| formula | space group | theory | hole mass (harmonic mean over directions) [m_e] |
|---|---|---|---|
| MgAgVO4 | I-4 | MN15-L | 2.163 |